DFT results

monoclinic Co₂TeO₃Cl₂ (P2₁/m, no. 11), 2D sheet, 2 layers | HSE06 hybrid DFT | ionization potential: 8.01 eV